DFT-r2SCAN predicts that Ga₅Al₂As₄Bi₃ (R3m) has a formation energy of -0.2 eV per atom. MACE-MPA-0 (machine-learned potential) gives KIrSe₂ (R3̄m) a formation energy of -0.6 eV per atom. rSCAN gives CaTa₇O₉ (P4/mmm) (remark: doubtful: it includes the strain energy of another functional's geometry) a formation energy of -2.5 eV per atom. vdW-DF-C09 gives CaCdMo₂O₈ (I4̄) (remark: doubtful: it includes the strain energy of another functional's geometry) a formation energy of -2.4 eV per atom. DFT-HSE06 gives barium digermanide (I4/mmm) (remark: doubtful: it includes the strain energy of another functional's geometry) a formation energy of -0.3 eV per atom. DFT (LDA) predicts that CoCu₃Al₆ (P3m1) (remark: doubtful: it includes the strain energy of another functional's geometry) has a formation energy of -0.3 eV per atom. DFT (LDA) gives Ga₂Al₄As₃Bi₃ (P3m1) a formation energy of -0.1 eV per atom. MS-PBEl predicts that TiCo₂B₄ (Immm) (remark: doubtful: it includes the strain energy of another functional's geometry) has a formation energy of -0.6 eV per atom.